We ran r²SCAN on Nb3Mn8Zn in Cm, no. 8 (remark: metallic, and in good metals electrons carry most of the heat) and found that its K/G is 1.08, its speed of sound (longitudinal) is 5.11 km/s, its transverse speed of sound is 3.29 km/s, its average elastic wave velocity v_m is 3.61 km/s, its θ_Debye is 442 K and its κ_ph,min is 1.1 W/m-K. When Mg2BrCl3 in R-3m, no. 166 is calculated with r²SCAN+rVV10 shifted to the HSE06 gap, the real part of the refractive index at 589 nm with the electric field perpendicular to c is 1.77 and the n_c(589 nm) is 1.75. When Mg5AuZn4 in P4/mmm, no. 123 is calculated with r²SCAN, the formation energy per atom is -0.18 eV atom⁻¹. We ran r²SCAN on Y2NiIr2 in C2/c and found that its R(450 nm) is 49 %, its R(550 nm) is 53 %, its R(633 nm) is 54 % and its R(650 nm) is 55 %. When Ba2P7I in P2_1/m, no. 11 is calculated with r²SCAN+rVV10, the bulk modulus B is 33 GPa. We ran r²SCAN on Cs2TiGe3O9 in P6_3/m, no. 176 and found that its valence-band separation E_v1 − E_v2 is 0.00 eV. We ran r²SCAN on Y2RhGa in P21/m and found that its formation energy per atom is -0.78 eV atom⁻¹. We ran r²SCAN on Y(OH)Se in P2_1/m, no. 11 and found that its stiffness matrix element C11 is 150 GPa, its stiffness matrix element C12 is 39.1 GPa, its stiffness matrix element C13 is 46.7 GPa, its stiffness matrix element C22 is 116 GPa, its stiffness matrix element C23 is 35.1 GPa and its stiffness matrix element C33 is 101 GPa. We ran r²SCAN on ScCo4Zn in F-43m, no. 216 and found that its real part of the dielectric function at 633 nm is -12 and its Im(ε) at 633 nm is 21. When ScZnSb2 in Cm, no. 8 is calculated with r²SCAN, the bare intraband plasma frequency ħω_p is 5.37 eV, the smallest eigenvalue of the unscreened plasma frequency tensor is 3.55 eV, the lowest-energy plasmon is 15.10 eV, the −ε′/ε″ (633 nm) is 0.05, the percentage of solar radiation absorbed by an opaque slab is 38 % and the daylight transmittance of a 10 nm film is 21 %. We ran r²SCAN on Zr2Co2Ni in C2/c, no. 15 and found that its average Bader volume of Zr is 14.2 Å^3, its average Bader volume of Co is 15.4 Å^3 and its average Bader volume of Ni is 15.6 Å^3. We ran r²SCAN on BaZnOS (barium zinc oxysulfide) in P3m1, no. 156 and found that its electric field gradient V_zz at S is -7.55 ×10²¹ V/m², its asymmetry parameter η of the S EFG tensor is 0.00, its S quadrupolar coupling constant C_Q (absolute value) is 12.7 MHz and its highest S NQR frequency is 6.34 MHz. We ran r²SCAN on HfCoZn3 in P2_1/m, no. 11 and found that its bare intraband plasma frequency ħω_p is 3.46 eV, its smallest eigenvalue of the unscreened plasma frequency tensor is 3.11 eV, its lowest-energy plasmon is 15.33 eV, its −ε′/ε″ (633 nm) is 0.05, its percentage of solar radiation absorbed by an opaque slab is 39 % and its daylight transmittance of a 10 nm film is 19 %. We ran r²SCAN+rVV10 on LiCuPa2Se6 in P1, no. 1 and found that its volume is 26.0 A^3/atom. We ran r²SCAN on CaPtZnGe2 in I-4m2, no. 119 and found that its shortest Ge–Ge bond length is 2.47 Å, its NN Pt–Ge separation is 2.53 Å, its NN Zn–Ge separation is 2.53 Å and its NN Ca–Ge separation is 3.21 Å. When MgNi4Bi in F-43m is calculated with r²SCAN, the bare intraband plasma frequency ħω_p is 3.02 eV, the lowest-energy plasmon is 15.55 eV, the −ε′/ε″ (633 nm) is 0.45, the percentage of solar radiation absorbed by an opaque slab is 35 %, the daylight transmittance of a 10 nm film is 24 % and the interband ε_2 averaged over 800–2500 nm is 60.